{"compound": "triclinic Mg₃Hf₄Zr₂", "space_group": "P1̄, triclinic", "system": "pressurized to 3 GPa", "method": "PET-MAD-S 1.6 (machine-learned potential)", "cell volume per atom [Å3/atom]": 21.9}
{"compound": "orthorhombic TaRuNiCu", "space_group": "Pmmm, orthorhombic", "method": "HSE06", "K0 [GPa]": 237}